[HISS] Zr2PdSb3 (P-4m2): density of states within about 0.2 eV of the Fermi level = 0.334 states/eV per atom
[r2SCAN] K₃BrCl₂F₆ (C2/m): mean electronic relative permittivity = 2.076, long-wavelength refractive index (mean over directions) = 1.441
[optB88-vdW] zinc-blende gallium bismuthide (remark: doubtful: the pseudopotential, basis or grid may have caused an error): highest zone-centre vibration of the computed cell = 160.0 cm⁻¹
[r2SCAN] PtScMg (Cmcm): density of states within about 0.2 eV of the Fermi level = 0.592 states/eV per atom